Crystal & Space group & Case & Theory & Remark & Smallest-magnitude principal value of the ¹³C hyperfine tensor [MHz] & Intermediate-magnitude principal value of the ¹³C hyperfine tensor [MHz] & Largest-magnitude principal component of the carbon-13 HFC tensor [MHz] & Core spin-polarisation contribution to the ¹³C Fermi contact term [MHz] \\
\hline
C & Fd-3m & S on C's site, charge -1, spin 1/2, about C2v symmetry, nucleus: C with 4 C at 1.53 to 1.56 Å, 3.07 Å from the atom with the most spin, mean of 4 alike & hybrid DFT (HSE06) & probably depends on the cell's size & 25.0 & 25.5 & 27.4 & 0.15 \\